Calculated properties

crystal & system & theory & remark & result \\
\hline
low-density non-crystalline InGaZnO₄ (mass density 4.75 g/cm³) & Ga atom (bonded to 4 O; 3.25 Å from the defect) at an O vacancy holding two H (charge +2; as one H on metal and a hydroxyl; the missing O was bonded to 2 In, 1 Ga and 1 Zn; nearest metals Zn at 2.0 Å, Ga at 2.1 Å, In at 2.6 Å, In at 2.7 Å and Ga at 3.3 Å) & LAK on r2SCAN geometries & such values missed their lab check; a learned potential made the glass & ⁷¹Ga quadrupolar coupling constant C_Q -17.9 MHz \\
amorphous In-Ga-Zn oxide (In:Ga:Zn = 2:2:1) & Ga atom (neighbours O at 1.89, 1.97, 1.99, 2.06 and 2.07 Å; H at 1.78 Å; nearest metal In at 3.10 Å; 1.78 Å from the defect) at interstitial H (charge -1; as H on metal; nearest metals Ga at 1.8 Å, In at 2.0 Å, In at 2.7 Å, In at 3.0 Å and Ga at 3.0 Å) & DFT-r2SCAN & such values missed their lab check; a learned potential made the glass; usually not the lowest form at this charge & ⁷¹Ga quadrupolar coupling constant C_Q 14.4 MHz; quadrupolar asymmetry parameter ηQ 0.68 \\
amorphous Ga₂O₃ & Ga atom (bonded to 4 O at 1.85 to 1.90 Å) (the lower in coupling of 2 such), quenched, defect-free, sample ID 2 & LAK on r2SCAN geometries & such values missed their lab check; a learned potential made the glass & ⁷¹Ga quadrupolar coupling constant C_Q 15.5 MHz \\
amorphous oxide with a metal composition of In:Ga:Zn = 1:2:1 & Ga atom (bonded to 4 O at 1.83 to 1.89 Å) (the lower in coupling of 2 such), quenched, defect-free, sample ID 2 & LAK on r2SCAN geometries & such values missed their lab check; a learned potential made the glass & ⁷¹Ga quadrupolar coupling constant C_Q -18.0 MHz \\
amorphous oxide with a metal composition of In:Ga:Zn = 1:3:2 & Ga atom (bonded to 4 O; 3.66 Å from the defect) at an O vacancy holding two H (charge +2; as one H on metal and a hydroxyl; the missing O was bonded to 2 Ga and 1 Zn; nearest metals Ga at 1.9 Å, Ga at 2.0 Å, Zn at 2.9 Å, Ga at 3.3 Å and Ga at 3.3 Å) & DFT-r2SCAN & such values missed their lab check; a learned potential made the glass & ⁷¹Ga quadrupolar coupling constant C_Q -14.0 MHz; quadrupolar asymmetry parameter ηQ 0.66 \\
amorphous oxide with a metal composition of In:Ga:Zn = 2:1:1 & Ga atom (bonded to 4 O; 3.94 Å from the defect) at interstitial H (charge -1; as H on metal; nearest metals Ga at 1.8 Å, In at 2.0 Å, Zn at 2.5 Å, In at 3.1 Å and Ga at 3.2 Å) & DFT-r2SCAN & such values missed their lab check; a learned potential made the glass; usually not the lowest form at this charge & ⁷¹Ga quadrupolar coupling constant C_Q -15.6 MHz; quadrupolar asymmetry parameter ηQ 0.79 \\
amorphous oxide with a metal composition of In:Ga:Zn = 1:4:1 & Ga atom (bonded to 4 O at 1.80 to 2.00 Å), quenched, defect-free, sample ID 2 & HSE06 on r2SCAN geometries & such values missed their lab check; a learned potential made the glass; the sign means little, as η is near 1 & ⁷¹Ga quadrupolar coupling constant C_Q -26.3 MHz \\